Crystal; Space group; Theory; Lightness (L*); a* coordinate in CIELAB color space; CIELAB yellow-blue coordinate b*; Chroma in the CIE L*a*b* colour space
Ge6NiY2; Cmmm, orthorhombic; DFT (r2SCAN); 80; 0.00; 6; 6
Al3Cu10; P63/m, hexagonal; DFT (r2SCAN); 88; 2; 23; 23
AuKTe; P63/mmc, hexagonal; r2SCAN+rVV10; 56; 1; -3; 3
AuCu4Ni; C2/m, monoclinic; DFT (r2SCAN); 84; 0.00; 6; 6